Simulation summary

We ran DFT (r2SCAN) on the Mg₂Pd₄In₃ (11-20) surface in P-3m1 (9.1 Å thick film) and found that its average DOS within approximately ±0.2 eV of the Fermi level is 0.380 states/eV per atom.
We ran rVV10 on a thin (001)-oriented layer of Pd₂AuCu₂ (thickness ≈ 9 Å, indexed as {110} in the underlying tetragonal cell) and found that its average DOS within approximately ±0.2 eV of the Fermi level is 0.472 states/eV per atom.
When NbMn2S6 in C2/m is calculated with r2SCAN+D3(BJ), the average DOS within approximately ±0.2 eV of the Fermi level is 0.324 states/eV per atom, the spin polarisation of the electronic states near the Fermi level is -62.98 % and the maximum atom-resolved spin moment is 2.869 Bohr magnetons.
When the (001) surface of ZrInSn in Cmcm (8.3 Å film) is calculated with DFT-LDA, the average DOS within approximately ±0.2 eV of the Fermi level is 0.741 states/eV per atom.
We ran DFT-LDA on a sheet of MoVSe2Te2 in Pm (1 layer) and found that its average DOS within approximately ±0.2 eV of the Fermi level is 0.785 states/eV per atom, its spin polarisation of the electronic states near the Fermi level is -7.42 % and its maximum atom-resolved spin moment is 0.282 Bohr magnetons.
When the Hf₅NbIn₂ (100) surface in I4/mmm (8.7 Å thick film) is calculated with DFT (r2SCAN), the average DOS within approximately ±0.2 eV of the Fermi level is 1.060 states/eV per atom.
We ran DFT (PBEsol) on the HfV₂P (100) surface in Cmcm (8.3 Å thick film) and found that its average DOS within approximately ±0.2 eV of the Fermi level is 0.863 states/eV per atom.
We ran HISS on the BaMgAu₂Zn₂ (10-10) surface in P-3m1 (11.7 Å thick film) (remark: doubtful) and found that its average DOS within approximately ±0.2 eV of the Fermi level is 0.374 states/eV per atom.
When a thin (100)-oriented layer of Ni₂AgSn (thickness ≈ 9 Å, indexed as {0001} in the underlying hexagonal cell, Sb substituted for the outermost Sn) is calculated with DFT (PBEsol), the average DOS within approximately ±0.2 eV of the Fermi level is 0.696 states/eV per atom.
We ran DFT (PBEsol) on the Hf₃RhCo₂ (101) surface in P4/mmm (11.9 Å thick film) and found that its average DOS within approximately ±0.2 eV of the Fermi level is 0.873 states/eV per atom, its spin polarisation of the electronic states near the Fermi level is 3.95 % and its maximum atom-resolved spin moment is 0.804 Bohr magnetons.
When a thin (110)-oriented layer of Ta₈Rh (slab thickness of about 14 Å) is calculated with DFT (PBEsol), the average DOS within approximately ±0.2 eV of the Fermi level is 0.919 states/eV per atom.
We ran DFT (PBEsol) on the (001) surface of Ca2ScO3 in Immm (14.8 Å film) and found that its average DOS within approximately ±0.2 eV of the Fermi level is 0.293 states/eV per atom.
We ran hybrid DFT (HSE06) on the Zr₂Ti₃Ni₂ (010) surface in C2/m (9.7 Å thick film) and found that its average DOS within approximately ±0.2 eV of the Fermi level is 0.654 states/eV per atom.
When the Hf₃CoGe₂ (001) surface in Pnma (15.4 Å thick film) is calculated with DFT (r2SCAN), the average DOS within approximately ±0.2 eV of the Fermi level is 0.673 states/eV per atom.
We ran DFT (PBEsol) on the CrNi₅ (10-10) surface in P-62m (3.7 Å thick film) and found that its average DOS within approximately ±0.2 eV of the Fermi level is 1.503 states/eV per atom, its spin polarisation of the electronic states near the Fermi level is -14.23 % and its maximum atom-resolved spin moment is 1.625 Bohr magnetons.
When Ag₄Cu₃ in C2/m is calculated with TM, the average DOS within approximately ±0.2 eV of the Fermi level is 0.285 states/eV per atom.